Computed values

Au (Fm-3m), Ag substituting for Au, 1 in 27 by PBE+D3(BJ) (remark: doubtful: it includes the strain energy of another functional's geometry) => substitution energy E$_{sub}$ -0.18 eV
Pd$_{2}$LaGe$_{2}$ (I4/mmm, tetragonal), Sr-for-La substitution, 1 of 5 replaced by LAK (remark: doubtful: it includes the strain energy of another functional's geometry) => substitution energy E$_{sub}$ 0.93 eV
AlMoB (C2/c, monoclinic), Pb-for-Al substitution, 1 of 10 replaced by vdW-DF-cx (remark: doubtful: it includes the strain energy of another functional's geometry) => substitution energy E$_{sub}$ 3.21 eV
TiTaAl6 (Cmmm), V substituting for Ta, 1 in 4 by r²SCAN => substitution energy E$_{sub}$ 0.25 eV
willemite-II Si3N4 (I-43d), Bi substituting for Si, 1 in 12 by GGA-PBEsol => substitution energy E$_{sub}$ 6.86 eV
PdNa$_{2}$C$_{2}$ (P$\bar{3}$m1, trigonal), As-for-C substitution, 1 of 12 replaced by r²SCAN (remark: doubtful) => substitution energy E$_{sub}$ 1.93 eV
GaBNSb (R3m, rhombohedral), Si-for-B substitution, 1 of 7 replaced by PET-OMat-S (machine-learned potential) (remark: doubtful: it includes the strain energy of another functional's geometry) => substitution energy E$_{sub}$ 0.84 eV
TiSiC$_{2}$ (P3m1, trigonal), N-for-C substitution (site 2 of 6), 1 of 24 replaced by PET-OMat-S (machine-learned potential) => substitution energy E$_{sub}$ -3.08 eV